Computed values

Crystal, Symmetry, System, Method, Hole effective mass mh* harmonically averaged over directions [m_e]
monoclinic Mo₄S₄Se₆W, Cm, "isolated sheet, layer number N = 1", r2SCAN meta-GGA, 0.557